| Crystal | Space group | Method | Remark | Result |
|---|---|---|---|---|
| HgZn2Te3 | Cc, #9 | HSE | - | computed band gap 1.42 eV |
| ErCuW2O8 | P-1, #2 | HSE | 4f levels left out | computed band gap 2.55 eV |
| AgHg2InTe4 | I-42m | GGA-PBEsol | - | formation energy -0.18 eV per atom |
| YTa3N6 | Pnma, #62 | r²SCAN | - | volume 12.2 Å³ per atom |